{"formula": "Os6BSi2", "sg": "P-62m", "xc": "PBEsol", "density of states within about 0.2 eV of the Fermi level [states/eV per atom]": 0.623}